Relaxed structures from a DFT study of a Ga vacancy near the interface of pseudomorphic Al0.25Ga0.75N on GaN(0001)

They can include metastable forms and reference structures, such as a clean host or a free molecule. Learned potentials proposed many of the starting structures, and made any amorphous part.

A periodic cell (Al20Ga139N160, charge +2, net moment 1 μB), relaxed in r2SCAN:
319
Lattice="12.7344 0 0 0 11.0283 0 0 0 25.7721" pbc="T T T"
N 3.152 1.813 0.698
N 6.336 1.821 0.734
N 9.526 1.823 0.671
N 12.72 1.819 0.731
N 1.581 4.572 0.727
N 4.751 4.569 0.734
N 7.937 4.579 0.717
N 11.127 4.577 0.712
N 3.169 7.339 0.724
N 6.348 7.338 0.675
N 9.533 7.34 0.713
N 12.72 7.334 0.671
N 1.576 10.088 0.725
N 4.752 10.099 0.739
N 7.941 10.094 0.719
N 11.125 10.09 0.717
Ga 1.568 0.887 1.347
Ga 7.941 0.907 1.334
Ga 11.111 0.905 1.324
Ga 6.351 3.661 1.349
Ga 9.532 3.656 1.328
Ga 12.715 3.663 1.338
Ga 1.571 6.417 1.327
Ga 4.765 6.416 1.332
Ga 7.938 6.421 1.328
Ga 11.127 6.419 1.323
Ga 3.162 9.172 1.347
Ga 6.35 9.169 1.334
Ga 9.531 9.175 1.339
Ga 12.717 9.164 1.324
Ga 4.74 0.911 1.357
Ga 3.162 3.641 1.354
N 7.924 0.907 3.301
N 11.107 0.902 3.284
N 6.348 3.659 3.311
N 9.53 3.659 3.293
N 12.718 3.66 3.295
N 1.576 6.407 3.291
N 4.76 6.402 3.299
N 7.939 6.42 3.292
N 11.122 6.416 3.285
N 3.16 9.165 3.322
N 6.34 9.176 3.303
N 9.529 9.178 3.3
N 12.713 9.157 3.301
N 1.544 0.847 3.361
N 4.712 0.916 3.356
N 3.155 3.613 3.354
Ga 6.337 1.827 3.932
Ga 9.522 1.825 3.92
Ga 12.695 1.819 3.909
Ga 1.568 4.576 3.923
Ga 4.758 4.566 3.928
Ga 7.944 4.584 3.923
Ga 11.121 4.581 3.914
Ga 3.17 7.314 3.916
Ga 6.351 7.333 3.921
Ga 9.533 7.338 3.915
Ga 12.713 7.314 3.913
Ga 4.755 10.091 3.929
Ga 7.938 10.096 3.922
Ga 11.121 10.096 3.907
Ga 3.092 1.78 3.968
Ga 1.561 10.034 3.975
N 12.567 1.949 5.826
N 6.317 1.832 5.898
N 9.526 1.831 5.882
N 1.589 4.591 5.888
N 4.759 4.57 5.894
N 7.947 4.59 5.885
N 11.125 4.614 5.878
N 3.176 7.332 5.876
N 6.356 7.346 5.88
N 12.733 7.34 5.871
N 9.54 7.356 5.875
N 4.708 10.106 5.893
N 7.944 10.104 5.886
N 11.185 10.099 5.869
N 2.972 1.739 6.153
Ga 0.096 9.203 6.429
Ga 3.073 9.186 6.447
Ga 7.945 0.911 6.519
Ga 11.124 0.896 6.504
Ga 6.368 3.675 6.535
Ga 9.544 3.675 6.512
Ga 12.72 3.722 6.517
Ga 1.582 6.437 6.511
Ga 4.776 6.438 6.519
Ga 7.957 6.432 6.516
Ga 11.127 6.45 6.51
Ga 6.351 9.176 6.519
Ga 9.56 9.186 6.509
Ga 4.814 0.864 6.595
Ga 3.167 3.772 6.593
N 1.891 1.19 6.785
N 1.817 1.128 8.092
N 0.029 9.23 8.404
N 3.187 9.228 8.422
N 4.84 0.926 8.509
N 7.987 0.928 8.47
N 11.167 0.921 8.451
N 0.027 3.706 8.466
N 3.218 3.749 8.508
N 6.386 3.692 8.487
N 9.57 3.687 8.467
N 7.972 6.446 8.469
N 1.602 6.455 8.463
N 4.792 6.465 8.469
N 11.155 6.454 8.464
N 6.377 9.204 8.467
N 9.568 9.203 8.463
Ga 3.33 1.933 9.125
Ga 6.43 1.861 9.142
Ga 9.565 1.855 9.111
Ga 12.682 1.897 9.066
Ga 1.604 4.634 9.143
Ga 4.827 4.648 9.143
Ga 7.984 4.614 9.12
Ga 11.142 4.623 9.116
Ga 0.007 7.363 9.094
Ga 3.198 7.359 9.104
Ga 6.391 7.371 9.118
Ga 9.558 7.366 9.114
Ga 1.604 10.009 9.109
Ga 4.799 10.111 9.125
Ga 7.974 10.12 9.113
Ga 11.154 10.116 9.095
N 0.043 1.841 10.995
N 3.205 1.858 11.037
N 0.017 7.379 11.039
N 1.607 10.149 11.015
N 11.164 10.121 11.041
N 6.392 1.852 11.079
N 9.577 1.851 11.053
N 1.611 4.619 11.074
N 4.795 4.618 11.079
N 7.981 4.61 11.067
N 11.161 4.61 11.059
N 3.196 7.375 11.05
N 6.384 7.367 11.061
N 9.566 7.362 11.061
N 4.792 10.122 11.063
N 7.973 10.124 11.061
Ga 1.619 0.947 11.703
Ga 4.802 0.93 11.717
Ga 7.986 0.929 11.72
Ga 11.164 0.927 11.694
Ga 0.018 3.692 11.692
Ga 3.203 3.702 11.722
Ga 6.391 3.694 11.717
Ga 9.569 3.688 11.716
Ga 7.974 6.447 11.718
Ga 1.603 6.461 11.715
Ga 4.793 6.458 11.721
Ga 11.159 6.452 11.709
Ga 0.006 9.207 11.706
Ga 3.207 9.207 11.702
Ga 6.388 9.199 11.718
Ga 9.565 9.201 11.698
N 1.637 0.949 13.645
N 11.132 0.948 13.644
N 0.013 3.679 13.627
N 3.189 9.204 13.633
N 9.565 9.201 13.636
N 4.755 0.948 13.661
N 8.006 0.946 13.667
N 3.196 3.649 13.664
N 6.38 3.688 13.651
N 9.564 3.65 13.664
N 1.571 6.464 13.661
N 4.814 6.466 13.668
N 7.94 6.462 13.668
N 11.189 6.462 13.659
N 0.017 9.169 13.65
N 6.378 9.166 13.666
Ga 0.013 1.847 14.29
Al 3.197 1.849 14.279
Ga 6.382 1.849 14.295
Al 9.567 1.848 14.275
Ga 1.601 4.604 14.289
Ga 4.788 4.607 14.297
Ga 7.973 4.606 14.297
Ga 11.156 4.604 14.288
Al 0.011 7.364 14.276
Ga 3.192 7.364 14.295
Al 6.379 7.363 14.282
Ga 9.563 7.363 14.291
Ga 1.603 10.122 14.292
Ga 4.786 10.119 14.293
Ga 7.973 10.118 14.294
Ga 11.154 10.121 14.287
N 3.189 1.842 16.165
N 9.561 1.842 16.163
N 0.008 1.878 16.236
N 6.373 1.878 16.243
N 1.566 4.582 16.237
N 4.811 4.583 16.244
N 7.936 4.582 16.245
N 11.182 4.582 16.237
N 0.007 7.36 16.163
N 3.188 7.395 16.242
N 6.373 7.357 16.17
N 9.558 7.393 16.24
N 1.629 10.099 16.238
N 4.749 10.096 16.241
N 7.996 10.096 16.242
N 11.119 10.097 16.235
Al 0.006 3.681 16.848
Al 9.557 9.194 16.848
Ga 1.604 0.928 16.856
Ga 4.774 0.927 16.856
Ga 7.973 0.927 16.854
Ga 11.143 0.927 16.854
Ga 3.188 3.674 16.854
Al 6.373 3.68 16.851
Ga 9.558 3.672 16.853
Ga 1.59 6.442 16.853
Ga 4.787 6.442 16.856
Ga 7.959 6.441 16.855
Ga 11.155 6.441 16.852
Ga 0.005 9.188 16.854
Al 3.188 9.196 16.851
Ga 6.372 9.187 16.855
N 0.001 3.675 18.736
N 6.366 3.675 18.739
N 3.183 9.19 18.739
N 9.551 9.191 18.737
N 1.624 0.937 18.808
N 4.741 0.938 18.808
N 7.992 0.938 18.807
N 11.11 0.938 18.806
N 3.183 3.637 18.808
N 9.551 3.637 18.807
N 1.559 6.451 18.807
N 4.807 6.452 18.809
N 7.926 6.452 18.809
N 11.176 6.451 18.805
N 0 9.152 18.806
N 6.366 9.152 18.809
Ga -0.001 1.844 19.416
Al 3.183 1.837 19.416
Ga 6.366 1.844 19.416
Al 9.55 1.837 19.414
Ga 1.585 4.59 19.416
Ga 4.78 4.59 19.417
Ga 7.952 4.59 19.415
Ga 11.148 4.59 19.414
Al 0 7.351 19.413
Ga 3.183 7.358 19.417
Al 6.366 7.352 19.415
Ga 9.55 7.358 19.413
Ga 1.597 10.105 19.417
Ga 4.769 10.105 19.418
Ga 7.964 10.105 19.415
Ga 11.136 10.105 19.415
N 3.177 1.831 21.306
N 9.544 1.831 21.304
N 6.359 7.347 21.306
N 12.73 7.346 21.303
N 6.359 1.869 21.376
N 12.729 1.869 21.375
N 1.553 4.569 21.375
N 4.801 4.569 21.376
N 7.918 4.569 21.374
N 11.17 4.569 21.373
N 3.178 7.384 21.377
N 9.544 7.384 21.372
N 1.619 10.085 21.376
N 4.735 10.085 21.377
N 7.984 10.085 21.374
N 11.104 10.085 21.374
Ga 1.591 0.916 21.977
Ga 4.761 0.916 21.98
Ga 7.956 0.917 21.976
Ga 11.129 0.917 21.975
Ga 3.177 3.66 21.979
Al 6.359 3.669 21.979
Ga 9.543 3.662 21.972
Al 12.728 3.669 21.978
Ga 1.579 6.429 21.976
Ga 4.775 6.429 21.977
Ga 7.945 6.43 21.973
Ga 11.142 6.43 21.972
Al 3.177 9.184 21.979
Ga 6.359 9.177 21.977
Al 9.543 9.184 21.974
Ga 12.727 9.176 21.974
N 1.613 0.926 23.942
N 4.724 0.928 23.945
N 7.976 0.929 23.938
N 11.095 0.929 23.939
N 3.171 3.619 23.943
N 9.537 3.625 23.933
N 6.351 3.663 23.878
N 12.724 3.663 23.877
N 1.547 6.439 23.939
N 4.797 6.438 23.941
N 7.91 6.442 23.934
N 11.165 6.442 23.933
N 6.351 9.14 23.941
N 12.723 9.138 23.936
N 3.173 9.18 23.879
N 9.537 9.181 23.871
Ga 6.35 1.829 24.539
Al 9.534 1.827 24.538
Ga 12.722 1.828 24.535
Ga 1.579 4.578 24.534
Ga 4.763 4.577 24.538
Ga 7.942 4.582 24.528
Ga 11.132 4.581 24.525
Ga 3.172 7.344 24.532
Al 6.354 7.34 24.541
Ga 9.537 7.345 24.525
Al 12.722 7.338 24.537
Ga 1.582 10.094 24.529
Ga 4.758 10.098 24.54
Ga 7.948 10.097 24.53
Ga 11.126 10.094 24.527
Al 3.166 1.823 24.552

A periodic cell (Al20Ga139N160, charge +2, net moment 1 μB), relaxed in r2SCAN:
319
Lattice="12.7344 0 0 0 11.0283 0 0 0 25.7721" pbc="T T T"
N 3.149 1.841 0.696
N 6.331 1.846 0.73
N 9.522 1.85 0.673
N 12.702 1.858 0.718
N 1.57 4.601 0.739
N 4.743 4.598 0.735
N 7.928 4.605 0.715
N 11.121 4.613 0.72
N 3.163 7.372 0.739
N 6.343 7.357 0.677
N 9.531 7.367 0.717
N 12.721 7.375 0.688
N 1.576 10.133 0.743
N 4.75 10.118 0.741
N 7.941 10.117 0.718
N 11.13 10.122 0.733
Ga 1.547 0.948 1.337
Ga 7.934 0.93 1.328
Ga 11.108 0.941 1.328
Ga 6.342 3.686 1.347
Ga 9.523 3.687 1.323
Ga 12.702 3.69 1.343
Ga 1.567 6.447 1.341
Ga 4.759 6.442 1.341
Ga 7.936 6.446 1.33
Ga 11.129 6.457 1.331
Ga 6.351 9.188 1.333
Ga 9.533 9.202 1.342
Ga 4.737 0.93 1.351
Ga 3.158 3.667 1.354
Ga 3.159 9.207 1.366
Ga 12.725 9.205 1.351
N 4.71 0.926 3.345
N 7.916 0.929 3.293
N 11.095 0.947 3.302
N 1.492 0.973 3.344
N 6.333 3.683 3.309
N 9.518 3.698 3.285
N 12.69 3.701 3.312
N 1.571 6.44 3.31
N 4.747 6.431 3.312
N 7.942 6.448 3.294
N 11.136 6.473 3.297
N 0.016 9.232 3.348
N 6.352 9.188 3.298
N 9.543 9.211 3.303
N 3.144 3.638 3.352
N 3.145 9.222 3.356
Ga 6.33 1.848 3.926
Ga 9.495 1.866 3.912
Ga 1.558 4.601 3.923
Ga 4.74 4.585 3.936
Ga 7.927 4.611 3.92
Ga 11.096 4.637 3.911
Ga 6.35 7.348 3.929
Ga 3.16 7.358 3.931
Ga 9.533 7.373 3.923
Ga 12.727 7.381 3.937
Ga 4.777 10.103 3.935
Ga 7.944 10.118 3.92
Ga 11.127 10.135 3.918
Ga 1.585 10.195 3.948
Ga 3.098 1.797 3.954
Ga 12.633 1.894 3.99
N 6.325 1.832 5.887
N 9.516 1.871 5.867
N 1.534 4.546 5.882
N 4.697 4.521 5.899
N 7.92 4.604 5.878
N 11.11 4.639 5.867
N 6.35 7.321 5.887
N 0.033 7.44 5.898
N 3.159 7.352 5.893
N 9.556 7.383 5.883
N 4.818 10.073 5.892
N 7.97 10.113 5.88
N 11.185 10.192 5.875
N 2.97 1.553 6.074
N 1.735 10.425 6.072
Ga 11.179 1.038 6.435
Ga 12.647 3.602 6.44
Ga 7.955 0.918 6.518
Ga 6.343 3.67 6.53
Ga 9.518 3.707 6.506
Ga 1.569 6.423 6.53
Ga 4.759 6.396 6.525
Ga 7.964 6.437 6.521
Ga 11.151 6.476 6.518
Ga 6.411 9.153 6.529
Ga 9.574 9.225 6.518
Ga 4.829 0.836 6.566
Ga 3.091 3.637 6.566
Ga 3.277 9.159 6.566
Ga 0 9.282 6.562
N 1.971 0.693 6.68
N 1.757 0.818 8.103
N 11.182 0.92 8.399
N 0.015 3.647 8.405
N 4.832 0.882 8.487
N 7.988 0.908 8.465
N 3.188 3.652 8.481
N 6.379 3.662 8.477
N 9.56 3.675 8.454
N 1.602 6.413 8.471
N 4.79 6.407 8.47
N 7.979 6.427 8.469
N 11.164 6.43 8.463
N 3.239 9.149 8.489
N 0.025 9.19 8.478
N 6.401 9.169 8.475
N 9.582 9.191 8.465
Ga 12.731 1.84 9.027
Ga 3.264 1.824 9.073
Ga 6.415 1.832 9.13
Ga 9.573 1.841 9.09
Ga 1.591 4.578 9.107
Ga 4.795 4.58 9.124
Ga 7.973 4.593 9.117
Ga 11.147 4.589 9.091
Ga 0.013 7.336 9.117
Ga 3.205 7.304 9.131
Ga 6.387 7.331 9.12
Ga 9.567 7.348 9.113
Ga 1.641 10.041 9.075
Ga 4.827 10.076 9.147
Ga 7.986 10.1 9.119
Ga 11.16 10.116 9.103
N 0.05 1.808 10.973
N 3.193 1.811 11.005
N 9.58 1.828 11.035
N 1.604 4.582 11.046
N 11.163 4.582 11.039
N 1.616 10.114 11.009
N 11.165 10.107 11.044
N 6.389 1.825 11.069
N 4.785 4.58 11.065
N 7.977 4.586 11.062
N 0.018 7.346 11.053
N 3.197 7.333 11.068
N 6.381 7.337 11.062
N 9.569 7.341 11.059
N 4.802 10.093 11.077
N 7.977 10.1 11.064
Ga 1.617 0.905 11.699
Ga 4.795 0.905 11.708
Ga 7.987 0.909 11.711
Ga 11.168 0.912 11.686
Ga 0.017 3.657 11.675
Ga 3.193 3.657 11.696
Ga 6.385 3.667 11.707
Ga 9.569 3.665 11.702
Ga 1.601 6.42 11.713
Ga 4.793 6.419 11.721
Ga 7.975 6.424 11.715
Ga 11.16 6.422 11.706
Ga 0.018 9.185 11.693
Ga 3.203 9.176 11.697
Ga 6.394 9.171 11.723
Ga 9.571 9.181 11.699
N 1.635 0.928 13.643
N 11.132 0.934 13.639
N 3.192 3.625 13.647
N 0.01 3.658 13.614
N 6.378 3.669 13.643
N 0.016 9.15 13.645
N 3.19 9.183 13.632
N 9.567 9.184 13.637
N 4.753 0.931 13.655
N 8.006 0.93 13.66
N 9.563 3.633 13.653
N 1.57 6.438 13.66
N 4.816 6.442 13.668
N 7.94 6.444 13.665
N 11.186 6.441 13.656
N 6.38 9.146 13.67
Ga 0.013 1.83 14.285
Al 3.194 1.829 14.273
Ga 6.38 1.831 14.288
Al 9.566 1.832 14.268
Ga 1.599 4.581 14.281
Ga 4.783 4.584 14.289
Ga 7.971 4.588 14.29
Ga 11.156 4.585 14.281
Al 0.01 7.346 14.269
Ga 3.192 7.343 14.29
Al 6.378 7.343 14.281
Ga 9.564 7.345 14.289
Ga 1.603 10.101 14.287
Ga 4.785 10.101 14.288
Ga 7.974 10.102 14.291
Ga 11.157 10.105 14.281
N 3.187 1.833 16.161
N 9.559 1.833 16.159
N 0.007 1.869 16.234
N 6.372 1.868 16.238
N 1.564 4.571 16.232
N 4.808 4.571 16.239
N 7.934 4.572 16.24
N 11.181 4.572 16.233
N 6.372 7.347 16.17
N 0.005 7.35 16.159
N 3.187 7.384 16.239
N 9.557 7.384 16.239
N 1.627 10.089 16.236
N 4.748 10.087 16.238
N 7.996 10.088 16.241
N 11.119 10.089 16.232
Ga 7.971 0.919 16.85
Ga 11.142 0.919 16.85
Al 0.004 3.672 16.845
Al 6.37 3.672 16.846
Ga 9.557 3.664 16.849
Ga 1.588 6.432 16.848
Ga 11.155 6.433 16.848
Ga 0.004 9.18 16.85
Al 3.187 9.186 16.847
Al 9.556 9.187 16.845
Ga 1.603 0.919 16.852
Ga 4.773 0.918 16.851
Ga 3.185 3.664 16.851
Ga 4.784 6.432 16.852
Ga 7.958 6.432 16.853
Ga 6.371 9.179 16.852
N 6.363 3.675 18.737
N 12.733 3.675 18.736
N 3.181 9.19 18.738
N 9.55 9.191 18.736
N 1.622 0.938 18.807
N 4.739 0.938 18.807
N 7.99 0.938 18.806
N 11.108 0.938 18.805
N 3.18 3.637 18.807
N 9.549 3.638 18.805
N 1.556 6.451 18.805
N 4.804 6.451 18.808
N 7.924 6.452 18.808
N 11.175 6.452 18.805
N 6.364 9.153 18.808
N 12.733 9.152 18.805
Al 3.18 1.838 19.414
Ga 6.363 1.845 19.413
Al 9.548 1.838 19.411
Ga 12.731 1.845 19.414
Ga 1.583 4.592 19.415
Ga 4.777 4.591 19.414
Ga 7.95 4.591 19.412
Ga 11.146 4.592 19.412
Ga 3.18 7.359 19.415
Al 6.363 7.352 19.413
Ga 9.549 7.359 19.412
Al 12.732 7.352 19.412
Ga 1.595 10.106 19.415
Ga 4.766 10.106 19.415
Ga 7.962 10.106 19.413
Ga 11.135 10.106 19.413
N 3.174 1.841 21.307
N 9.541 1.841 21.303
N 6.356 7.356 21.306
N 12.728 7.357 21.306
N 6.355 1.879 21.375
N 12.725 1.88 21.376
N 1.55 4.581 21.377
N 4.796 4.579 21.376
N 7.915 4.579 21.374
N 11.166 4.581 21.373
N 3.174 7.394 21.378
N 9.543 7.394 21.373
N 1.616 10.095 21.377
N 4.732 10.094 21.377
N 7.982 10.094 21.375
N 11.102 10.094 21.374
Ga 1.588 0.927 21.977
Ga 4.757 0.926 21.978
Ga 7.953 0.927 21.974
Ga 11.125 0.926 21.973
Ga 3.172 3.672 21.978
Al 6.354 3.68 21.977
Ga 9.54 3.673 21.972
Al 12.724 3.682 21.976
Ga 1.576 6.441 21.98
Ga 4.771 6.44 21.977
Ga 7.943 6.441 21.971
Ga 11.141 6.443 21.974
Al 3.173 9.194 21.981
Ga 6.356 9.187 21.976
Al 9.542 9.195 21.975
Ga 12.726 9.188 21.977
N 1.608 0.947 23.944
N 4.719 0.945 23.946
N 7.973 0.948 23.938
N 11.089 0.946 23.939
N 3.165 3.64 23.945
N 9.534 3.645 23.936
N 6.346 3.682 23.878
N 12.719 3.687 23.877
N 1.543 6.46 23.948
N 4.791 6.458 23.944
N 7.908 6.462 23.935
N 11.165 6.465 23.939
N 3.167 9.199 23.884
N 6.348 9.158 23.942
N 9.538 9.2 23.875
N 12.723 9.161 23.944
Al 3.163 1.844 24.55
Ga 6.345 1.848 24.535
Al 9.53 1.847 24.538
Ga 12.713 1.853 24.525
Ga 1.573 4.6 24.539
Ga 4.758 4.598 24.538
Ga 7.936 4.601 24.526
Ga 11.128 4.605 24.528
Ga 3.168 7.366 24.541
Al 6.35 7.358 24.542
Ga 9.535 7.365 24.527
Al 12.721 7.364 24.547
Ga 1.58 10.118 24.539
Ga 4.755 10.115 24.541
Ga 7.946 10.115 24.528
Ga 11.126 10.116 24.535

A periodic cell (Al20Ga139N160, charge +2, net moment 1 μB), relaxed in r2SCAN:
319
Lattice="12.7344 0 0 0 11.0283 0 0 0 25.7721" pbc="T T T"
N 0.033 1.843 0.743
N 9.585 1.844 0.685
N 3.213 1.856 0.673
N 6.394 1.852 0.718
N 1.608 4.6 0.739
N 4.798 4.613 0.72
N 7.984 4.605 0.715
N 11.176 4.597 0.735
N 0.018 7.37 0.693
N 3.195 7.377 0.733
N 6.384 7.366 0.672
N 9.572 7.359 0.722
N 1.608 10.133 0.743
N 4.782 10.122 0.734
N 7.978 10.117 0.718
N 11.162 10.118 0.742
Ga 1.644 0.948 1.339
Ga 4.797 0.941 1.329
Ga 7.991 0.93 1.328
Ga 3.213 3.684 1.331
Ga 6.393 3.693 1.335
Ga 9.573 3.68 1.335
Ga 1.604 6.447 1.34
Ga 7.97 6.447 1.33
Ga 11.166 6.442 1.341
Ga 4.796 6.457 1.332
Ga 6.382 9.197 1.33
Ga 9.564 9.194 1.345
Ga 11.168 0.93 1.352
Ga 0.024 3.673 1.367
Ga 0.021 9.201 1.354
Ga 3.19 9.211 1.364
N 4.815 0.947 3.302
N 8.003 0.929 3.293
N 11.201 0.926 3.345
N 1.693 0.974 3.345
N 3.225 3.699 3.305
N 6.397 3.7 3.292
N 9.582 3.681 3.301
N 1.607 6.44 3.309
N 7.969 6.449 3.294
N 11.172 6.431 3.312
N 4.783 6.474 3.297
N 0.035 9.22 3.349
N 6.373 9.209 3.296
N 9.563 9.19 3.305
N 0.036 3.639 3.359
N 3.164 9.235 3.356
Ga 0.083 1.796 3.948
Ga 9.586 1.849 3.929
Ga 6.42 1.865 3.908
Ga 1.625 4.601 3.923
Ga 4.818 4.637 3.911
Ga 7.99 4.611 3.92
Ga 11.174 4.585 3.936
Ga 9.566 7.348 3.926
Ga 0.021 7.359 3.934
Ga 3.188 7.38 3.933
Ga 6.383 7.374 3.927
Ga 4.79 10.136 3.918
Ga 7.97 10.119 3.92
Ga 11.14 10.103 3.936
Ga 1.594 10.195 3.948
Ga 3.282 1.896 3.999
N 9.59 1.832 5.889
N 6.4 1.87 5.864
N 1.648 4.545 5.882
N 11.218 4.521 5.899
N 4.805 4.64 5.868
N 7.996 4.604 5.878
N 9.566 7.321 5.885
N 0.023 7.351 5.894
N 3.149 7.439 5.896
N 6.36 7.385 5.885
N 7.945 10.114 5.879
N 11.099 10.072 5.892
N 4.732 10.191 5.875
N 0.212 1.554 6.073
N 1.446 10.426 6.072
Ga 4.74 1.036 6.435
Ga 3.268 3.602 6.438
Ga 7.96 0.919 6.519
Ga 6.397 3.707 6.506
Ga 9.572 3.671 6.53
Ga 1.613 6.422 6.53
Ga 7.953 6.437 6.521
Ga 11.156 6.396 6.525
Ga 4.764 6.476 6.517
Ga 6.343 9.225 6.518
Ga 9.505 9.152 6.529
Ga 11.087 0.835 6.566
Ga 0.09 3.637 6.567
Ga 12.639 9.158 6.566
Ga 3.182 9.281 6.563
N 1.206 0.691 6.68
N 1.424 0.818 8.102
N 4.734 0.92 8.398
N 3.167 3.647 8.401
N 7.928 0.908 8.465
N 11.085 0.882 8.487
N 6.356 3.675 8.456
N 9.537 3.662 8.475
N 12.728 3.652 8.484
N 1.58 6.412 8.471
N 4.752 6.43 8.463
N 7.937 6.427 8.469
N 11.125 6.406 8.47
N 12.677 9.149 8.487
N 3.156 9.19 8.48
N 6.334 9.192 8.463
N 9.515 9.169 8.477
Ga 3.185 1.841 9.024
Ga 6.343 1.84 9.092
Ga 9.501 1.833 9.128
Ga 12.652 1.823 9.076
Ga 1.593 4.578 9.107
Ga 4.767 4.589 9.091
Ga 7.945 4.593 9.117
Ga 11.118 4.58 9.124
Ga 3.169 7.334 9.119
Ga 6.349 7.349 9.111
Ga 9.529 7.33 9.122
Ga 12.711 7.306 9.129
Ga 1.539 10.041 9.075
Ga 4.758 10.116 9.103
Ga 7.928 10.1 9.12
Ga 11.091 10.075 9.147
N 3.132 1.81 10.966
N 6.336 1.825 11.04
N 12.723 1.809 11.011
N 1.582 4.582 11.046
N 4.748 4.582 11.039
N 1.561 10.114 11.009
N 4.756 10.107 11.043
N 9.527 1.828 11.064
N 7.943 4.586 11.062
N 11.127 4.58 11.065
N 3.163 7.344 11.058
N 6.347 7.343 11.054
N 9.535 7.334 11.067
N 12.719 7.335 11.063
N 7.934 10.1 11.064
N 11.119 10.093 11.077
Ga 1.567 0.905 11.699
Ga 4.744 0.912 11.686
Ga 7.931 0.909 11.712
Ga 11.117 0.905 11.708
Ga 3.164 3.655 11.686
Ga 6.347 3.667 11.691
Ga 9.531 3.666 11.718
Ga 12.723 3.66 11.685
Ga 1.577 6.42 11.713
Ga 4.759 6.422 11.706
Ga 7.937 6.424 11.714
Ga 11.126 6.419 11.721
Ga 3.163 9.187 11.682
Ga 6.345 9.179 11.71
Ga 9.522 9.173 11.712
Ga 12.712 9.174 11.708
N 1.609 0.928 13.642
N 4.721 0.934 13.638
N 3.17 3.623 13.637
N 6.352 3.668 13.63
N 12.723 3.661 13.624
N 3.164 9.186 13.621
N 9.534 9.182 13.647
N 7.971 0.93 13.661
N 11.101 0.931 13.655
N 9.537 3.634 13.666
N 1.549 6.438 13.66
N 4.791 6.441 13.656
N 7.913 6.444 13.665
N 11.161 6.442 13.668
N 6.348 9.149 13.66
N 12.725 9.147 13.655
Al 3.169 1.829 14.27
Ga 6.349 1.833 14.283
Al 9.536 1.831 14.274
Ga 12.722 1.83 14.288
Ga 1.581 4.581 14.281
Ga 4.761 4.585 14.281
Ga 7.944 4.588 14.289
Ga 11.133 4.584 14.289
Ga 3.171 7.346 14.283
Al 6.352 7.345 14.274
Ga 9.537 7.343 14.296
Al 12.724 7.343 14.275
Ga 1.579 10.102 14.287
Ga 4.757 10.105 14.28
Ga 7.942 10.102 14.292
Ga 11.13 10.101 14.288
N 3.175 1.833 16.158
N 9.544 1.832 16.164
N 6.357 1.869 16.234
N 12.729 1.869 16.236
N 1.555 4.571 16.232
N 4.797 4.572 16.233
N 7.92 4.572 16.24
N 11.169 4.571 16.239
N 6.359 7.348 16.164
N 12.729 7.349 16.164
N 3.176 7.386 16.234
N 9.544 7.383 16.244
N 1.616 10.089 16.236
N 4.735 10.089 16.232
N 7.981 10.087 16.241
N 11.106 10.087 16.238
Ga 4.761 0.919 16.849
Ga 3.177 3.664 16.85
Al 6.359 3.672 16.844
Al 12.73 3.672 16.846
Ga 1.58 6.432 16.848
Ga 4.774 6.433 16.848
Al 3.177 9.187 16.845
Ga 6.358 9.18 16.849
Al 9.544 9.187 16.847
Ga 1.592 0.919 16.852
Ga 7.957 0.919 16.85
Ga 11.13 0.918 16.852
Ga 9.545 3.664 16.85
Ga 7.945 6.433 16.852
Ga 11.144 6.432 16.852
Ga 12.728 9.179 16.852
N 0.001 3.675 18.737
N 6.366 3.676 18.735
N 3.182 9.19 18.736
N 9.551 9.191 18.739
N 1.625 0.938 18.807
N 4.741 0.938 18.805
N 7.992 0.939 18.806
N 11.111 0.938 18.807
N 3.183 3.638 18.805
N 9.552 3.638 18.806
N 1.559 6.451 18.805
N 4.807 6.452 18.805
N 7.926 6.452 18.808
N 11.177 6.452 18.808
N 0 9.152 18.808
N 6.365 9.153 18.805
Ga 0.001 1.845 19.415
Al 3.184 1.839 19.413
Ga 6.368 1.845 19.412
Al 9.553 1.838 19.413
Ga 1.587 4.592 19.414
Ga 4.781 4.592 19.412
Ga 7.954 4.591 19.412
Ga 11.15 4.592 19.415
Al 0.002 7.352 19.414
Ga 3.183 7.359 19.413
Al 6.367 7.353 19.411
Ga 9.552 7.359 19.414
Ga 1.598 10.106 19.415
Ga 4.769 10.106 19.413
Ga 7.965 10.106 19.413
Ga 11.138 10.106 19.415
N 3.191 1.843 21.306
N 9.561 1.841 21.305
N 0.008 7.357 21.308
N 6.373 7.357 21.303
N 0.008 1.88 21.377
N 6.375 1.88 21.373
N 1.566 4.581 21.377
N 4.815 4.581 21.373
N 7.935 4.579 21.373
N 11.185 4.579 21.377
N 3.188 7.395 21.376
N 9.56 7.394 21.376
N 1.631 10.095 21.377
N 4.748 10.094 21.374
N 7.999 10.094 21.375
N 11.118 10.094 21.377
Ga 1.606 0.927 21.977
Ga 4.778 0.926 21.973
Ga 7.975 0.927 21.974
Ga 11.146 0.926 21.978
Al 0.009 3.68 21.98
Ga 3.191 3.675 21.974
Al 6.375 3.681 21.974
Ga 9.56 3.672 21.976
Ga 1.592 6.441 21.98
Ga 4.788 6.443 21.974
Ga 7.96 6.441 21.971
Ga 11.158 6.44 21.978
Ga 0.008 9.187 21.98
Al 3.19 9.196 21.979
Ga 6.373 9.188 21.973
Al 9.56 9.194 21.978
N 1.643 0.947 23.944
N 4.757 0.946 23.938
N 8.012 0.948 23.939
N 11.127 0.945 23.946
N 3.197 3.647 23.94
N 9.569 3.642 23.941
N 0.016 3.68 23.882
N 6.381 3.685 23.872
N 1.569 6.46 23.948
N 4.82 6.465 23.938
N 7.937 6.462 23.935
N 11.194 6.459 23.944
N 0.014 9.159 23.948
N 3.193 9.201 23.88
N 6.377 9.161 23.938
N 9.567 9.198 23.878
Ga 0.018 1.848 24.54
Al 3.203 1.849 24.537
Al 9.571 1.845 24.546
Ga 6.385 1.851 24.527
Ga 1.602 4.6 24.539
Ga 4.794 4.605 24.528
Ga 7.973 4.602 24.526
Ga 11.165 4.599 24.538
Ga 3.195 7.368 24.537
Al 6.381 7.362 24.538
Ga 9.565 7.362 24.531
Ga 1.608 10.119 24.54
Ga 4.783 10.116 24.535
Ga 7.976 10.115 24.528
Ga 11.154 10.114 24.541
Al 0.013 7.362 24.552
